Calculated properties

- InAl3As4 (space group P-43m), Ge on In's site, an ordered alloy: HSE (remark: not converged with the cell's size; a lower state may be missing; a charge may not be stable; this method missed its lab check on levels) ZPL for capture of a valence-band hole (initial charge state 0) 1.83 eV, d_FC (hole capture, initial charge state 0) 0.18 eV, average vibrational quantum for hole capture by a center of charge 0 30 meV, lower-bound estimate of the Huang–Rhys parameter S for hole trapping in charge state 0 6.0, classical hole capture barrier from the configuration coordinate diagram (initial charge 0) 3.73 eV, luminescence band maximum for radiative capture of a hole by the defect with charge 0 1.65 eV
- ScAl7N8 (space group Cm), K on Sc's site, an ordered alloy: DD-RSH-CAM zero-phonon energy for electron capture at a centre of charge -1 2.92 eV, lattice reorganization energy λ (e⁻ capture, initial q = -1) 0.96 eV, mean phonon energy E_ph for capture of an electron by the -1 charge state 72 meV, lower bound on the electron–phonon coupling strength (Huang–Rhys S) for electron capture at defect charge -1 13.2, classical nonradiative multiphonon (NMP) barrier for electron capture in charge state -1 1.01 eV, E_em (radiative e⁻ capture, initial charge -1) 1.97 eV
- ordered Mg0.75Cd0.25Te (space group #215), Ta_Cd defect, ordered alloy: DD-RSH-CAM ZPL for capture of a valence-band hole (initial charge state 0) 2.41 eV, d_FC (hole capture, initial charge state 0) 0.26 eV, average vibrational quantum for hole capture by a center of charge 0 27 meV, lower-bound estimate of the Huang–Rhys parameter S for hole trapping in charge state 0 9.6, classical hole capture barrier from the configuration coordinate diagram (initial charge 0) 4.51 eV, luminescence band maximum for radiative capture of a hole by the defect with charge 0 2.15 eV
- Ga3AlP4 (space group P-43m), Pt on Ga's site, an ordered alloy: HSE zero-phonon energy for electron capture at a centre of charge 0 1.15 eV, lattice reorganization energy λ (e⁻ capture, initial q = 0) 0.21 eV, mean phonon energy E_ph for capture of an electron by the 0 charge state 33 meV, lower bound on the electron–phonon coupling strength (Huang–Rhys S) for electron capture at defect charge 0 6.3, classical nonradiative multiphonon (NMP) barrier for electron capture in charge state 0 1.04 eV, E_em (radiative e⁻ capture, initial charge 0) 0.94 eV
- Al7BN8 (space group #8), Si_N defect, ordered alloy, substitution at a 2a site surrounded by 1 boron and 3 aluminum atoms, on average 1.83 Å away: HSE (remark: not checked against measurements) ZPL for capture of a valence-band hole (initial charge state -1) 3.07 eV, d_FC (hole capture, initial charge state -1) 0.69 eV, average vibrational quantum for hole capture by a center of charge -1 85 meV, lower-bound estimate of the Huang–Rhys parameter S for hole trapping in charge state -1 8.1, classical hole capture barrier from the configuration coordinate diagram (initial charge -1) 2.06 eV, luminescence band maximum for radiative capture of a hole by the defect with charge -1 2.38 eV
- MgZn3Se4 (space group P-43m), Sn on Se's site, an ordered alloy: DD-RSH-CAM zero-phonon energy for electron capture at a centre of charge +1 1.81 eV, lattice reorganization energy λ (e⁻ capture, initial q = +1) 0.51 eV, mean phonon energy E_ph for capture of an electron by the +1 charge state 21 meV, lower bound on the electron–phonon coupling strength (Huang–Rhys S) for electron capture at defect charge +1 23.9, classical nonradiative multiphonon (NMP) barrier for electron capture in charge state +1 0.84 eV, E_em (radiative e⁻ capture, initial charge +1) 1.30 eV
- ordered In0.25Al0.75P (space group #215), Na_In defect, ordered alloy: HSE zero-phonon energy for electron capture at a centre of charge -1 1.31 eV, lattice reorganization energy λ (e⁻ capture, initial q = -1) 0.30 eV, mean phonon energy E_ph for capture of an electron by the -1 charge state 37 meV, lower bound on the electron–phonon coupling strength (Huang–Rhys S) for electron capture at defect charge -1 8.1, classical nonradiative multiphonon (NMP) barrier for electron capture in charge state -1 0.86 eV, E_em (radiative e⁻ capture, initial charge -1) 1.01 eV
- magnesium aluminium oxide spinel (space group #227), Au_Mg defect: HSE zero-phonon energy for electron capture at a centre of charge 0 3.95 eV, lattice reorganization energy λ (e⁻ capture, initial q = 0) 1.10 eV, mean phonon energy E_ph for capture of an electron by the 0 charge state 82 meV, classical nonradiative multiphonon (NMP) barrier for electron capture in charge state 0 1.86 eV, E_em (radiative e⁻ capture, initial charge 0) 2.85 eV, 300 K emission peak width (FWHM) for capture of a CBM electron by the 0 charge state 0.74 eV